At the r2SCAN+U+rVV10 level, monoclinic silver vanadium bromide (AgVBr4) (C2/c) shows a hull distance of 40 meV/atom and a volumetric mass density of 4.98 g/cc. According to r2SCAN+U, orthorhombic manganese gallium molybdenum oxide (MnGa2MoO8) (Cmmm) has a hull distance of 58 meV/atom and a volumetric mass density of 5.69 g/cc.